Simulation summary

Crystal, Space group, Functional, Remark, Heat of formation [eV atom⁻¹]
Mo3TiCN3, P3m1, LAK, doubtful: it includes the strain energy of another functional's geometry, -0.66
BaZrP2O8, P-3m1, PBEsol, -, -2.93